We ran r2SCAN on HSE06 geometries on the (Va_{C}–Va_{Si}) defect complex in 4H-carborundum (4H polytype, charge +1, spin 3/2, on the hexagonal site of C and the hexagonal site of Si, about C3v symmetry, nucleus: Si with 4 C at 1.88 to 1.89 Å, 4.61 Å from the atom with the most spin, mean of 3 alike) (remark: a state with opposed spins is lower; not HSE06's ground state; the isotropic part lacks core polarization) and found that its isotropic ²⁹Si hyperfine coupling a is -2.15 MHz and its axial ²⁹Si hyperfine coupling b (A∥ = a + 2b) is -0.47 MHz.
When the gas-phase dissociative ionization e⁻ + RhBr → Rh + Br⁺ + 2 e⁻ is calculated with CCSD(T)//ωB97X-D3(BJ) (remark: not checked against measurements; includes a large, rough spin-orbit shift; a ground state's spin is unsure; an atom's spin-orbit lowering may be too small), the thermochemical threshold energy at 0 K is 14.70 eV.
We ran B2GP-PLYP-D3(BJ)//ωB97X-D3(BJ) on the gas-phase dissociative electron attachment e⁻ + AlMe2(NMe2) → AlMe2⁻ + NMe2 (remark: not checked against measurements) and found that its thermochemical threshold energy at 0 K is 3.27 eV.
When Zr_{Al} in wurtzite aluminium nitride (net spin 0 μB at charge +1 and 1 μB at charge 0) is calculated with HISS + one-dimensional multiphonon theory with HSE06 coupling (remark: from an extrapolated curve; other routes probably dominate; such values missed their lab check badly, and real capture can be far faster), the direct multiphonon capture cross-section at 300 K (electron capture at charge +1) is 2.7e-17 cm².
When Al replacing Ti at the 180° (100) DW in tetragonal-phase BaTiO₃ (with a and b clamped to SrTiO3, charge -1, defect at (0.5, 0.5, 0.5) of the non-polar parent's cell, one defect per 65 Å² of wall) is calculated with r2SCAN on r2SCAN+rVV10 geometries (remark: not checked against measurements; uncorrected for its images' field, which can attract the wall), the binding energy to the wall (positive if they attract) is 0.008 eV and the size of its energy difference between the two domains is 0.000 eV.
We ran ωB97M-V//ωB97X-D3(BJ) on gaseous MgBr(NH2) (name: amidobromomagnesium) and found that its Mg 3s share of the extra electron's orbital in the relaxed anion is 59 %, its Br 4p share of the extra electron's orbital in the relaxed anion is 6 %, its share of the extra electron's orbital in the relaxed anion that lies outside the free atoms' occupied shells is 27 % and its root-mean-square radius of the extra electron's orbital in the relaxed anion is 2.5 Å.
When Va_{Ru} in RuSi (ruthenium monosilicide) (space group Pm3̄m) is calculated with r2SCAN + defect scattering theory (remark: not checked against measurements; may not be converged with the cell's size), the residual resistivity in the dilute limit is 3.99 μΩ cm per at.%.
When the reaction H2 → H* + H* (dissociative adsorption) on bare Ru(0001) facet (1.01 nm² cell) is calculated with rev-vdW-DF2//r2SCAN+rVV10 (remark: not checked against measurements), the adsorption energy before reaction (negative if bound) is -0.51 eV, the reaction energy (from the separated reactants to the product) is -1.17 eV and the reaction energy (from the separated reactants to the product, at the best site found) is -1.22 eV.
We ran PBEsol + Boltzmann transport with a constant relaxation time on Zr4CuP (space group P4/mcc) (r2SCAN structure) (remark: the same calculation in r2SCAN missed its lab check on Hall coefficients for a constant mean free path) and found that its ordinary weak-field Hall coefficient at 295 K (negative if electron-like) (field along a) is -0.572 ×10⁻¹⁰ m³/C, its ordinary weak-field Hall coefficient at 295 K (negative if electron-like) (field along c) is 2.64 ×10⁻¹⁰ m³/C and its ordinary weak-field Hall coefficient at 295 K (negative if electron-like) (averaged over directions) is 0.497 ×10⁻¹⁰ m³/C.
When C-for-S substitution in a freestanding 1T-phase SnS₂ monolayer is calculated with rev-vdW-DF2 (remark: a further charge may be stable), the most stable charge with Fermi level in mid gap is 1 e.
When a C atom (bonded to O and Co; one of 2 alike) of intact adsorbed Co(CO)3(NO) on p(2×2) asymmetric-dimer reconstruction of clean Si(100) (coverage 0.85 per nm²) is calculated with r2SCAN on r2SCAN+rVV10 geometries, the Bader charge of C (ground state) is 0.96 e and the range of the initial-state C 1s shifts over the like atoms (highest less lowest) is 0.11 eV.
We ran DFT (LDA) on Gd-substituted GaN in the layered hexagonal phase, kept flat, with Gd at 16.7% cation-site occupancy (clamped to the wurtzite phase's (0001) plane at -2% biaxial strain, one quasi-random Ga40Gd8N48 cell) (remark: not checked against measurements) and found that its energy relative to the wurtzite film is 531.9 meV per formula unit.
We ran r2SCAN+rVV10 on an O atom (bonded to H and C; donating an H bond to O) of intact adsorbed hexafluoroacetylacetone (enol) on bare CoSi2(111), ending in a Si-Co-Si trilayer (coverage 0.91 per nm²) and found that its bond length O-H is 0.97 Å, its bond length O-C is 1.40 Å, its hydrogen-bond length from H to its acceptor (donated to O) is 1.90 Å and its height above the adsorbate-free surface's top heavy atom is 2.1 Å.
When the reaction O-H* + GeCl4 → O-GeCl3* + HCl on amorphous Si₂N₂O substrate exposing 1.7 NH₂, 3.4 OH and 3.4 NH sites per square nanometer (1.18 nm² cell) is calculated with HSE06-D3(BJ)//r2SCAN+rVV10 (remark: r2SCAN+rVV10 missed its lab check on barriers; includes a surface proton's move; its edge-sharing tetrahedra may be unusually reactive; one patch of a glass that a learned potential made; the slab has a lower form), the activation barrier (from the adsorbed state) is 0.87 eV.
We ran r2SCAN+rVV10//rev-vdW-DF2 on SiF₂N(CH₃)₂* dissociation to N(CH₃)₂* and SiF₂* on the silicon-terminated hexagonal MoSi₂(101̄1) surface (remark: not checked against measurements) and found that its reaction energy (each species adsorbed separately) is 0.10 eV.
When an O atom (in CH3O3S; bonded to S, and to Si of the surface) of the adsorbed product of the step OH* + MeSO3H → O3SMe* + H2O on α-cristobalite SiO₂(101) with 4.9 Q³ silanols/nm² (coverage 0.61 per nm²) is calculated with r2SCAN ΔSCF on r2SCAN+rVV10 geometries (remark: its lab check passed, but had no case like this; the product may have lower forms), the core-level O 1s binding energy (from the vacuum level of the adsorbate-free surface, calibrated to one measured line) is 539.29 eV, the core-level O 1s binding-energy shift (relative to the substrate's own line) is 1.32 eV, the initial-state part of the O 1s shift (relative to the substrate's own line) is 1.39 eV and the final-state (screening) part of the O 1s shift (relative to the substrate's own line) is -0.07 eV.